Simulation summary

According to harmonic transition-state theory on RPBE//rev-vdW-DF2, the loss of one H atom from adsorbed CH3N to the Ru(10-11) surface, leaving CH2N* and H* has a log10(k_1/s⁻¹), forward step, T = 200 °C of 5.0, a log10(k_1/s⁻¹), forward step, T = 300 °C of 6.3, a log10(k_1/s⁻¹), forward step, T = 400 °C of 7.3 and a log10 of the site-normalized backward rate constant in s⁻¹ at unit coverages, 300 °C of 7.3.
According to harmonic transition-state theory on r2SCAN+rVV10//rev-vdW-DF2, the loss of one Cl atom from adsorbed Mo(CH3)Cl to the Mo(321) surface, leaving Mo(CH3)* and Cl* (remark: the same calculation in rev-vdW-DF2 missed its lab check on barriers) has a log10(k_1/s⁻¹), forward step, T = 200 °C of 12.2, a log10(k_1/s⁻¹), forward step, T = 300 °C of 12.3, a log10(k_1/s⁻¹), forward step, T = 400 °C of 12.4 and a log10 of the site-normalized backward rate constant in s⁻¹ at unit coverages, 300 °C of 8.9.
According to harmonic transition-state theory on rev-vdW-DF2, the elementary step CH2CCH* → CHCCH* + H* on the Si-terminated (011) surface of IrSi (axes b < a < c) (remark: this method missed its lab check on barriers) has a log10(k_1/s⁻¹), forward step, T = 200 °C of 1.8, a log10(k_1/s⁻¹), forward step, T = 300 °C of 3.8, a log10(k_1/s⁻¹), forward step, T = 400 °C of 5.3 and a log10 of the site-normalized backward rate constant in s⁻¹ at unit coverages, 300 °C of 4.9.
According to harmonic transition-state theory on RPBE//rev-vdW-DF2, H loss from cyclo[CH2CH2CH2CH2CH]* to the surface, giving cyclo[CH2CH2CH2CHCH]* + H*, on Co/Si-terminated CoSi(100) has a log10(k_1/s⁻¹), forward step, T = 200 °C of 7.9, a log10(k_1/s⁻¹), forward step, T = 300 °C of 8.9, a log10(k_1/s⁻¹), forward step, T = 400 °C of 9.5 and a log10 of the site-normalized backward rate constant in s⁻¹ at unit coverages, 300 °C of 7.8.
According to harmonic transition-state theory on r2SCAN+rVV10//rev-vdW-DF2, the loss of one F atom from adsorbed Al(C2H5)2F to the Al/Ni-terminated NiAl(110) surface, leaving Al(C2H5)2* and F* (remark: the same calculation in rev-vdW-DF2 missed its lab check on barriers) has a log10(k_1/s⁻¹), forward step, T = 200 °C of 7.3, a log10(k_1/s⁻¹), forward step, T = 300 °C of 8.3, a log10(k_1/s⁻¹), forward step, T = 400 °C of 9.1, a log10 of the site-normalized backward rate constant in s⁻¹ at unit coverages, 300 °C of 12.7 and a reactive sticking coefficient at 300 °C (log10) of 0.0.
At the harmonic transition-state theory on r2SCAN+rVV10//rev-vdW-DF2 level, the loss of one H atom from adsorbed BHOH to the W(110) surface, leaving BOH* and H* (remark: the same calculation in rev-vdW-DF2 missed its lab check on barriers) shows a log10(k_1/s⁻¹), forward step, T = 200 °C of 12.4, a log10(k_1/s⁻¹), forward step, T = 300 °C of 12.5, a log10(k_1/s⁻¹), forward step, T = 400 °C of 12.7 and a log10 of the site-normalized backward rate constant in s⁻¹ at unit coverages, 300 °C of 9.4.
According to harmonic transition-state theory on rev-vdW-DF2, the reaction Ir(cod)(Cp)* + O* → Ir(cod)* + cyclo[CH(O)CHCHCHCH]* on Ir(111) (cod: 1,5-cyclooctadiene) (remark: this method missed its lab check on barriers; the path may rise further; only an estimate, as no saddle converged) has a base-10 logarithm of the per-site forward rate constant in s⁻¹ at 200 °C and unit coverages of 1.1, a base-10 logarithm of the per-site forward rate constant in s⁻¹ at 300 °C and unit coverages of 3.3, a base-10 logarithm of the per-site forward rate constant in s⁻¹ at 400 °C and unit coverages of 4.8 and a log10 of the site-normalized backward rate constant in s⁻¹ at unit coverages, 300 °C of -17.1.
At the harmonic transition-state theory on RPBE//rev-vdW-DF2 level, the reaction SiBrN(CH3)2* → N(CH3)2* + SiBr* on Si-terminated hexagonal MoSi2(10-11) (remark: the saddle has no imaginary mode on a rigid slab; the surface itself rearranges) shows a log10(k_1/s⁻¹), forward step, T = 200 °C of 9.7, a log10(k_1/s⁻¹), forward step, T = 300 °C of 10.3, a log10(k_1/s⁻¹), forward step, T = 400 °C of 10.7 and a log10 of the site-normalized backward rate constant in s⁻¹ at unit coverages, 300 °C of 7.3.